DFT results

Formula & Symmetry & System & Method & V_Zn formation energy (RPA-corrected) [eV] \\
\hline
chalcopyrite zinc tin arsenide & I-42d & neutral Zn vacancy & r2SCAN with the RPA's correction & 2.47 \\
L10 PtZn & - & neutral Zn vacancy & r2SCAN with the RPA's correction & 2.17 \\
ZrTiZnN & Cmcm & neutral Zn vacancy & r2SCAN with the RPA's correction & 2.16 \\
ZnTe (zinc telluride) & - & neutral Zn vacancy & r2SCAN with the RPA's correction & 2.98 \\